low-density a-InGaZnO4 model with ρ = 5.24 g·cm⁻³, O atom (bonded to 2 Ga and 1 Zn; to 2 Ga and 2 Zn without the defect; 2.65 Å from the defect) at an O vacancy holding one H (charge +1; as H on metal; the missing O was bonded to 2 Ga and 1 Zn; nearest metals Ga at 1.7 Å, Ga at 1.8 Å, Zn at 3.4 Å, Ga at 3.9 Å and In at 3.9 Å) by r²SCAN (remark: not checked against measurements; a learned potential made the glass; without the cell's charged background, about 0.2 eV higher per unit of positive charge; with the core hole its sign may differ) -> initial-state O 1s binding energy relative to the average for oxygen in the defect-free film 0.42 eV, O 1s BE shift (initial state only, same atom, defective minus pristine) 0.07 eV
SiO2(101) (α-cristobalite, single SiOH: 4.9 nm⁻²), C atom (in C3H10N, which has no bond to the surface; bonded to 3 H and N) of reacted HNEtMe (turned into C3H10N (with H from the slab, with no bond to the surface)), θ = 0.61 nm⁻² by r²SCAN ΔSCF on r²SCAN+rVV10 geometries (remark: its lab check passed, but had no case like this; other products may be lower) -> C 1s binding energy (referenced to the vacuum level of the adsorbate-free surface, calibrated to one measured line) 292.45 eV
bare Mo(110), methanethiol adsorbed, 1.12 nm² cell by transition-state theory on optB88-vdW//r²SCAN+rVV10 (remark: not checked against measurements) -> Arrhenius activation energy E_a,des for desorption of the intact molecule, T = 250 °C 1.47 eV, log10[k_des,mol (s⁻¹)] at 150 °C -0.4, log10[k_des,mol (s⁻¹)] at 250 °C 3.0, log10[k_des,mol (s⁻¹)] at 350 °C 5.2, log10[k_des,mol (s⁻¹)] at 450 °C 6.9
bond scission of adsorbed SiH2Cl2 that gives SiHCl2* and H* on ruthenium (0001) by RPBE//rev-vdW-DF2 (remark: it probably has a faster way to split; no saddle, as the path falls straight to the products; a reactant or product has no intact minimum) -> maximum energy along the proposed reaction path, relative to the gas-phase reactant 0.48 eV
a free-standing (101) film of 8 cation layers cut from polar orthorhombic (Pca21) HfO2, polar axis c, with 1 × (O replaced by 2 F) on each face per 36 Å² cell by r²SCAN+rVV10 (remark: not checked against measurements) -> E_rel of the parent crystal (reference: bulk monoclinic P21/c) 44.8 meV per cation
Si, interstitial Os atom (Os_i), charge-state-specific ground-state geometry by HSE -> trap level E_t − E_v (0/+1) 0.35 eV, pressure dependence of the (+1/0) level above E_V, d(E_T − E_V)/dP -4 meV/GPa, ∂(E_CBM − ε(+1/0))/∂P -14 meV/GPa; vs experimental value: Si (Fd-3m): defect level above the valence band = 0.3 eV (for Os, donor, probably interstitial)